a chemisorbed O atom on acac-modified Ir(211) (ligand density 1.6 nm⁻²) (1.82 nm² cell, acac: acetylacetonate) was studied in r2SCAN+rVV10//rev-vdW-DF2 (remark: the same calculation in rev-vdW-DF2 missed its lab check on clean surfaces; the layer has a lower arrangement that the search missed; the search may have missed a lower arrangement of the layer; the clean surface's cell may differ in width), where its E_ads − E_ads(clean surface), positive if weaker equals 0.08 eV.

CH3O adsorbed on Rh(111) precovered with 1.9 (MeCp) per nm² (1.57 nm² cell) was studied in optB88-vdW//rev-vdW-DF2 (remark: the same calculation in rev-vdW-DF2 missed its lab check on clean surfaces; the clean surface's cell may differ in width), where its E_ads − E_ads(clean surface), positive if weaker equals 0.12 eV.

Within RPBE//rev-vdW-DF2, SiH₂I adsorbed on I-precovered (5.9 nm⁻²) Si-terminated Mo₃Si(110) (1.35 nm² cell) (remark: the same calculation in rev-vdW-DF2 missed its lab check on clean surfaces; an adsorbed state may be short-lived) is found to have an E_ads − E_ads(clean surface), positive if weaker of 1.98 eV.

BH2 adsorbed on Ru(0001) precovered with 3.1 Me-amd per nm² (1.59 nm² cell, Me-amd: N,N'-dimethylacetamidinate) was studied in rev-vdW-DF2 (remark: this method missed its lab check on clean surfaces; the clean surface's cell may differ in width), where its E_ads − E_ads(clean surface), positive if weaker equals 0.26 eV.

Within r2SCAN+rVV10//rev-vdW-DF2, BH2 adsorbed on Mo(321) precovered with 3.0 (CH3)3CN per nm² (1.67 nm² cell) (remark: the same calculation in rev-vdW-DF2 missed its lab check on clean surfaces; the layer rearranges into a lower form than its reference; the search may have missed a lower arrangement of the layer; the clean surface's cell may differ in width) is found to have an E_ads − E_ads(clean surface), positive if weaker of -0.20 eV.